First-principles data

## hafnium nickel silicide (HfNiSi<sub>4</sub>) (C2/m)
PET-OMat-S (machine-learned potential) results
highest phonon frequency at q = 0 for the cell used in the calculation: 419.4 cm^-1

## RbPbSbBr2Cl4 (C2)
HSE06 results
highest phonon frequency at q = 0 for the cell used in the calculation: 230.9 cm^-1
enthalpy of mixing ΔH<sub>mix</sub> from the P312 end members RbPbSbCl<sub>6</sub> and RbPbSbBr<sub>6</sub>: -0.613 meV per atom

## YLaO<sub>2</sub>Se (I4mm)
PBEsol results
highest phonon frequency at q = 0 for the cell used in the calculation: 591.0 cm^-1

## tetragonal lithium metaborate
r²SCAN results
highest phonon frequency at q = 0 for the cell used in the calculation: 969.0 cm^-1

## barium strontium bismuth oxide (BaSr<sub>3</sub>Bi<sub>2</sub>O) (Immm)
HSE06 results
highest phonon frequency at q = 0 for the cell used in the calculation: 275.3 cm^-1

## Ca2ThS4 (Cmmm)
r²SCAN results
highest phonon frequency at q = 0 for the cell used in the calculation: 287.0 cm^-1

## lutetium copper oxide (LuCu<sub>2</sub>O<sub>4</sub>) (I4<sub>1</sub>/a)
MACE-MPA-0 (machine-learned potential) results
highest phonon frequency at q = 0 for the cell used in the calculation: 580.4 cm^-1

## magnesium yttrium palladium silicide (MgYPdSi<sub>2</sub>) (F222)
PET-OMAD-S (machine-learned potential) results
highest phonon frequency at q = 0 for the cell used in the calculation: 476.0 cm^-1

## cesium hydrosulfide (R3m)
r²SCAN results
highest phonon frequency at q = 0 for the cell used in the calculation: 2663 cm^-1

## Ga<sub>2</sub>Al<sub>2</sub>AsSb<sub>3</sub> (Pmm2)
HSE06 results
highest phonon frequency at q = 0 for the cell used in the calculation: 341.9 cm^-1
enthalpy of mixing ΔH<sub>mix</sub> from the Pmm2 end members Ga<sub>4</sub>AsSb<sub>3</sub> and Al<sub>4</sub>AsSb<sub>3</sub>: 3.571 meV per atom

## Fe<sub>2</sub>YSiGe (I4mm)
PET-OMat-S (machine-learned potential) results
highest phonon frequency at q = 0 for the cell used in the calculation: 413.4 cm^-1
enthalpy of mixing ΔH<sub>mix</sub> from the I4/mmm end members YFe<sub>2</sub>Ge<sub>2</sub> and YFe<sub>2</sub>Si<sub>2</sub>: 0.920 meV per atom

## monoclinic La2SeSO6Cl2 (Pm)
r²SCAN results
highest phonon frequency at q = 0 for the cell used in the calculation: 1002 cm^-1
enthalpy of mixing ΔH<sub>mix</sub> from the P21/m end members LaSeO<sub>3</sub>Cl and LaSO<sub>3</sub>Cl: 0.758 meV per atom

## MnAl<sub>4</sub> intermetallic (Im-3m), using the MnGa<sub>4</sub> cell parameters
PET-OMat-S (machine-learned potential) results
highest phonon frequency at q = 0 for the cell used in the calculation: 413.1 cm^-1

## BaMgPdCd (Cm)
MACE-MPA-0 (machine-learned potential) results
highest phonon frequency at q = 0 for the cell used in the calculation: 232.2 cm^-1

## AsTeCl (C2/m)
rVV10 results
highest phonon frequency at q = 0 for the cell used in the calculation: 222.0 cm^-1

## cesium potassium rubidium selenide (Cs<sub>2</sub>KRbSe<sub>2</sub>) (P-4m2)
HISS results
highest phonon frequency at q = 0 for the cell used in the calculation: 109.8 cm^-1